First-principles data

Calculations on Ga<sub>5</sub>CoY (space group P4/mmm, tetragonal) (at a pressure of 6 GPa) with DFT (r2SCAN) yield an electronic density of states near the Fermi level (within about 0.2 eV) of 0.234 states/eV per atom.

With DFT-PBE, we obtain for HfMg<sub>4</sub>SiO<sub>8</sub> (space group F-43m, cubic) a calculated minimum direct band gap of 4.441 eV.